Simulation summary

water attack on Si(GeH₃)(SiH₃)₂–H (molecular model of SiGe) with Si–H bond scission in the aqueous phase, 3 further explicit waters, in pure water, associative path
functional: ωB97M-V/C-PCM//B3LYP-D4
remark: this method missed its lab check
Gibbs energy barrier at 25 °C (largest rise from the reactants or any minimum reached first): 149.0 kJ/mol
log10 of the Eyring rate per bond in s⁻¹ (25 °C, in pure water): -13.3

junction formed by CsCl-type RuSi(110) on bcc W(110), listed from the bottom up, matched at 11:6 surface cells, strained by up to 2.1%, each crystal's close-packed rows turned from the last one's by 9°
functional: LAK + Landauer transport
remark: the same calculation in r2SCAN missed its lab check on sharp joins of pure metals; an idealized interface
specific resistance: 4.87 fΩ m²
mean electron reflection probability (incident from the lower W): 80.6 %
mean electron reflection probability (incident from the upper RuSi): 61.1 %
Landauer conductance per area: 0.1454 ×10¹⁵ S/m²

bare Mo(110), reaction [C4H9S]* + Mo(PhEt)2 → [C4H9S]Mo(PhEt)* + PhEt (Mo(PhEt)2 = bis(ethylbenzene)molybdenum) at a full inhibitor layer of butanethiol (bound by BuSH → C4H9S* + ½ H2; 5.9 per nm²), 1.54 nm² cell, gas at 10 Pa
functional: transition-state theory on rev-vdW-DF2//r2SCAN+rVV10
remark: not checked against measurements; a structure isn't fully relaxed; from a constrained structure, not a true saddle; its electronic state is in doubt; the final products' energy is unknown; with estimated vibrations
log10 of the net rate per site in s⁻¹, ignoring competing reactions (150 °C): -95.3
log10 of the net rate per site in s⁻¹, ignoring competing reactions (250 °C): -77.5
log10 of the net rate per site in s⁻¹, ignoring competing reactions (350 °C): -65.4

monoclinic (P21/c) HfO2 with Ce on 6.25% of the cation sites, clamped to the polar phase's (001) plane at -1% biaxial strain, in its own lowest orientation, one quasi-random Hf30Ce2O64 cell
functional: LDA
remark: not checked against measurements
calculated band gap (counting any defect levels): 2.4 eV

acac ligand loss from Al(acac)* to give Al* + acac* on Rh(211), acac: acetylacetonate
functional: harmonic transition-state theory on RPBE//rev-vdW-DF2
log10 of the forward rate constant in s⁻¹ (200 °C): -6.1
log10 of the forward rate constant in s⁻¹ (300 °C): -2.7
log10 of the forward rate constant in s⁻¹ (400 °C): -0.4
log10 of the backward rate constant in s⁻¹ (300 °C, per site at unit coverages): 3.2

α-cristobalite SiO2(101) with 4.9 single silanols per nm², Cl atom (in Cl3H3MoN2; bonded to Mo; accepting 2 H bonds from O) of the adsorbed product of the step O-MoCl4* + N2H4 → O-MoCl3(NHNH2)* + HCl (earlier: MoCl5 binds at O-H and loses Cl as HCl), coverage 0.61 per nm²
functional: PBEsol ΔSCF on r2SCAN+rVV10 geometries
remark: not checked against measurements; the product may have lower forms
core-level Cl 2p3/2 binding-energy shift (relative to Cl bonded to H in gaseous HCl): -3.28 eV

Ru(0001) with 4.0×10¹⁴ cm⁻² F adsorbed on the terrace, etch step *RuF3 + *F → RuF4(g) (the Ru is an adatom, and takes F from the terrace), 1.01 nm² cell
functional: r2SCAN+rVV10
remark: not checked against measurements; a structure isn't fully relaxed; the open-shell product is less sure
desorption energy of the gaseous product: 3.98 eV
desorption energy of the gaseous product (from its lowest adsorbed form found): 4.18 eV

rock-salt YSb [Fm-3m], r2SCAN structure
functional: r2SCAN + spin-orbit coupling
remark: without dispersion, so weakly bound layers or chains may lie too far apart
product ρλ of resistivity and mean free path (constant mean free path): 76.7 ×10⁻¹⁶ Ω m²

SiF₂N(CH₃)₂ on the Si-terminated (111) surface of CoSi₂
functional: rev-vdW-DF2
remark: this method missed its lab check
formation energy (against CH4(g), NH3(g), SiH4(g), HF(g) and H2(g)): -2.73 eV

intermediate in the aqueous cleavage of the Si-N bond of Si(NH2)3-N(SiH3)2 (a cluster model of silicon nitride) by HO2⁻ (keeping its O-O bond), 3 further explicit waters, etchant at 1 mol/L, associative path; at this point: adduct
functional: ωB97M-V/SMD//B3LYP-D4
Si-N Wiberg bond order (bond to the leaving group): 0.65
intrinsic atomic orbital charge on the central Si: 1.69 e
intrinsic atomic orbital charge on the leaving N: -1.32 e
Si-O Wiberg bond order (new bond): 0.42

TiN(111) with a full monolayer of O at the next-layer N lattice sites and 1/3 ML H bonded to O, reaction H2 → H* + H*, 0.93 nm² cell, gas at 10 Pa
functional: transition-state theory on rev-vdW-DF2//r2SCAN+rVV10
remark: r2SCAN+rVV10 missed its lab check on barriers; with estimated vibrations
log10 of the rate constant of the reaction from the adsorbed state in s⁻¹ (250 °C): -14.6

Au substitutional at the Pt site of freestanding single-layer 1T-PtSe₂
functional: r2SCAN+rVV10 + spin-orbit coupling
remark: such values missed their lab check
transition level above valence band (+1/0): 0.20 eV
transition level below conduction band (+1/0): 1.19 eV
transition level relative to the vacuum level (+1/0): -5.55 eV
transition level above valence band (0/-1): 1.08 eV
transition level below conduction band (0/-1): 0.31 eV
transition level relative to the vacuum level (0/-1): -4.67 eV

the gas-phase ion-pair formation e⁻ + Sb(OEt)2 → Sb(OEt)⁻ + OEt⁺ (rearranged) + e⁻
functional: PBE0-D3(BJ)//ωB97X-D3(BJ)
remark: not checked against measurements
thermochemical threshold energy at 0 K: 7.95 eV

isolated Ar⁰–Ar⁰ atom pair, lowest electronic state found, classical scattering by the repulsive part of the potential, by centre-of-mass energy
functional: scalar-relativistic Hartree-Fock
remark: the same calculation in r2SCAN missed its lab check on noble gases' repulsion below 80 eV
momentum-transfer cross section (at 100 eV): 3.84 Å²
momentum-transfer cross section (at 300 eV): 2.09 Å²
momentum-transfer cross section (at 1000 eV): 0.900 Å²
momentum-transfer cross section (at 3000 eV): 0.385 Å²

Pt(111) slab, initially bare, with Br surface coverage of 15.0 atoms per square nanometre, removal of one surface atom as PtBr4(g), 0.80 nm² cell
functional: RPBE//r2SCAN+rVV10
remark: not checked against measurements; a rebuilt layer, which a real surface needn't reach; an upper bound
removal energy (at the easiest site found, with any ligands taken from the surface): 0.47 eV

fluorite calcium difluoride, pair made of O at the F position and a H interstitial, charge 0, atom: O with 1 H at 0.97 Å, 4 Ca at 2.40 Å and 6 F at 2.69 to 2.82 Å, part of the defect
functional: PBEsol ΔSCF on r2SCAN geometries
remark: such values missed their lab check
core-level O 1s binding-energy shift (relative to O on F's site at charge -1): 3.71 eV

the gas-phase ion-pair formation e⁻ + NI3 → NI2⁺ + I⁻ + e⁻
functional: PBE0-D3(BJ)//ωB97X-D3(BJ)
remark: not checked against measurements; a ground state's spin is unsure
thermochemical threshold energy at 0 K: 6.75 eV

hydroxylated (1̄11)-oriented monoclinic HfO₂ surface with 2.3 × 10¹⁴ terminal and 2.3 × 10¹⁴ bridging OH per cm², band of the bend of OH bonded to two Hf (mixed with the Hf-O stretch of OH bonded to two Hf; the 2nd highest in wavenumber of 3 such; one mode per cell) at the reacting site before the step O-HfCl3* + H2O → O-HfCl2(OH)* + HCl (earlier: HfCl4 binds at O-H and loses Cl as HCl), 1.3 nm² cell
functional: r2SCAN+rVV10
remark: less sure, as it couples to atoms that were held
share of the named motion in the band: 50 %

low-density a-InGaZnO₄ model with ρ = 4.75 g·cm⁻³, O atom (bonded to 1 In and 3 Zn; 3.62 Å from the defect) at an O vacancy holding one H (charge +1; as H on metal; the missing O was bonded to 2 In and 1 Ga; nearest metals Ga at 1.8 Å, In at 2.3 Å, In at 2.4 Å, Ga at 3.3 Å and Zn at 3.4 Å)
functional: r2SCAN
remark: such values missed their lab check; a learned potential made the glass
quadrupole coupling C_Q of ¹⁷O: 3.12 MHz
field-gradient asymmetry η: 0.51

cubic metallic silver (Ag) [No. 225], Ru_Ag at the (111) CTB
functional: r2SCAN
magnetic moment of Ru (on the site nearest the fault plane): 1.45 μB
magnetic moment of Ru (far from the fault): 1.62 μB

reaction 1/2 NiSi(s) + SiH2Cl2(g) → 1/2 NiSi2(s) + 1/2 SiCl4(g) + H2(g)
functional: optB88-vdW//rev-vdW-DF2
remark: not checked against measurements
electronic reaction energy: -0.02 eV
reaction free energy with each gas at 1 bar (200 °C): -0.21 eV
reaction free energy with each gas at 1 bar (300 °C): -0.24 eV
reaction free energy with each gas at 1 bar (400 °C): -0.28 eV

isolated slab with 8 metal-atom layers built from bulk ferroelectric Pca21 Hf₀.₅Zr₀.₅O₂ in the (011) orientation, polar axis c, Hf and Zr in alternate planes, with 1 × (OH⁻ added on the positive face and H⁺ added on the negative face) per 37 Å² cell
functional: HSE06 on r2SCAN+rVV10 geometries
remark: not checked against measurements; sensitive to the arrangement of H; the k-mesh can miss a band edge
electron affinity (from the bulk band edge, polarization's positive face): 2.52 eV
electron affinity (from the bulk band edge, polarization's negative face): 1.09 eV

cleavage of the Ge–Ge bond in the Ge cluster model Ge(GeH₃)(OH)₂-GeH₃ by aqueous H₂F₃⁻, 3 further explicit waters, etchant at 1 mol/L, associative path
functional: ωB97M-V/SMD//B3LYP-D4
remark: this method missed its lab check
electronic energy of the reactant complex relative to the separated reactants: -35.7 kJ/mol
electronic energy of the first transition state relative to the separated reactants (Ge-F forms): -16.7 kJ/mol
electronic energy of the first intermediate relative to the separated reactants (adduct): -22.5 kJ/mol
electronic energy of the second transition state relative to the separated reactants (Ge-Ge breaks): 53.6 kJ/mol
electronic energy of the second intermediate relative to the separated reactants (with the bond broken and a new group on the center): 49.2 kJ/mol
electronic energy of the third transition state relative to the separated reactants (2 H transfers): 70.9 kJ/mol

amorphous In-Zn oxide (In:Zn = 1:1), In atom (bonded to 5 O; to 4 O without the defect; 2.70 Å from the defect) at interstitial H (charge +1; as a hydroxyl; nearest metals Zn at 2.3 Å, Zn at 2.5 Å, In at 2.7 Å, Zn at 2.7 Å and In at 2.9 Å)
functional: r2SCAN
remark: such values missed their lab check, which had only other elements; a learned potential made the glass; includes a lasting rearrangement of the glass; the sign means little, as η is near 1
quadrupole coupling C_Q of ¹¹⁵In: -126 MHz
field-gradient asymmetry η: 0.96

thermal ALD of Al₃Sc on Al/Sc-terminated Al₃Sc(111) using ScCl₃, Al(CH₃)₂Cl and H₂ in sequence, doses: 10 Pa for 2 s then 100 Pa for 10 s then 100 Pa for 10 s, with 5 s purges
functional: a mean-field microkinetic model on RPBE//rev-vdW-DF2 (worse than guessing on published processes)
remark: this model missed its lab check; saturation is unsure, as dense layers rebuild the surface; no growth of Al3Sc, with solid Sc4C3 favoured; that may be false, as this functional puts deposition too far uphill; not yet steady
net Al growth per cycle (100 °C): -0.043 atoms/nm²
net Sc growth per cycle (100 °C): -0.014 atoms/nm²

HF₂⁻ attack on an In(OH)F(H₂O)-OIn(OH)₂(H₂O) cluster representing In₂O₃ with In–O bond rupture in aqueous medium, 3 further explicit waters, etchant at 1 mol/L, a path on which the metal first binds the new group
functional: ωB97M-V/SMD//B3LYP-D4
remark: this method missed its lab check; rough, as its top isn't a saddle; the metal has fewer neighbors than in many solids, so may react far more easily than its film; the metal may hold too few waters; ωB97M-V's barriers on metals are below measured ones; forms with a further bridge, which can be much lower, were left out
gas-phase electronic part of the Gibbs energy barrier at 25 °C: 35.5 kJ/mol
continuum solvation part of the Gibbs energy barrier at 25 °C: 5.5 kJ/mol
zero-point part of the Gibbs energy barrier at 25 °C: 1.3 kJ/mol
thermal enthalpy part of the Gibbs energy barrier at 25 °C: -2.0 kJ/mol
entropic (-TΔS) part of the Gibbs energy barrier at 25 °C: 3.3 kJ/mol

gaseous PtOF2, name: difluorooxoplatinum
functional: B2GP-PLYP-D3(BJ)//ωB97X-D3(BJ)
remark: not checked against measurements
vertical ionization energy: 11.72 eV
adiabatic ionization energy: 10.82 eV
vertical electron affinity: 3.31 eV
adiabatic electron affinity: 3.85 eV
anion vertical detachment energy: 4.34 eV

monoclinic (P21/c) Hf0.5Zr0.5O2 with Ca on 6.25% of the cation sites and compensating vacancies on 3.12% of the O sites, clamped to the polar phase's (001) plane at 0% biaxial strain, in its own lowest orientation, one quasi-random Hf15Zr15Ca2O62 cell
functional: r2SCAN+rVV10
effective coordination number of Ca: 5.8
mean bond length of Ca: 2.279 Å
effective coordination number of Hf: 6.6
mean bond length of Hf: 2.120 Å
effective coordination number of Zr: 6.5
mean bond length of Zr: 2.132 Å

single gas-phase pair of neutral Li and Ar atoms, lowest electronic state found, spin-unrestricted
functional: scalar-relativistic r2SCAN
net number of unpaired spins (0.6 Å apart): 1
net number of unpaired spins (0.7 Å apart): 1
net number of unpaired spins (0.8 Å apart): 1
net number of unpaired spins (0.9 Å apart): 1
net number of unpaired spins (1 Å apart): 1
net number of unpaired spins (1.1 Å apart): 1

aqueous cleavage of the Si-O bond of SiF-O at a corner of the cage Si4O6, whose other corners bear H (a cluster model of SiO2) by HF, 3 further explicit waters, etchant at 1 mol/L, associative path
functional: PBE0-D3(BJ)/SMD//B3LYP-D4
remark: this method missed its lab check
Gibbs energy of the reactant complex relative to the separated reactants (25 °C): 29.2 kJ/mol
Gibbs energy of the first transition state relative to the separated reactants (Si-F forms and H transfer, 25 °C): 39.6 kJ/mol
Gibbs energy of the intermediate relative to the separated reactants (adduct, 25 °C): 7.2 kJ/mol
Gibbs energy of the second transition state relative to the separated reactants (Si-O breaks and H transfer, 25 °C): 6.7 kJ/mol
Gibbs energy of the product complex relative to the separated reactants (25 °C): -56.4 kJ/mol

gaseous ScCp2⁻, triplet, anion of: bis(cyclopentadienyl)scandium
functional: ωB97X-D3(BJ)
remark: a ground state's spin is unsure; more diffuse functions might bind the anion more; the ion is at best metastable
zero-point energy: 4.547 eV

MnP-type nickel monosilicide [No. 62]
functional: HSE06
remark: not checked against measurements
Fermi surface area summed over both spins: 24.4 Å⁻²
mean Fermi velocity: 9.54 ×10⁵ m/s
density of states at the Fermi level: 0.195 states/(eV atom)